Calculated properties

## β-(Al$_x$Ga$_{1-x}$)$_2$O$_3$ (x = 0.125)/β-Al$_{1.25}$In$_{0.5}$Ga$_{0.25}$O$_3$ heterostructure grown on β-Ga$_2$O$_3$(010)
a dielectric-dependent hybrid + spin-orbit coupling results
electron barrier from the first layer into the second: 0.185 eV
calculated first layer's gap: 5.240 eV
calculated second layer's gap: 5.590 eV

## MgF$_2$(100) deposited on RuAl(100)
r2SCAN+rVV10 results
remark: this method missed its lab check
static permittivity of the film's bulk crystal along the normal: 5.29
electronic permittivity of the film's bulk crystal along the normal: 1.96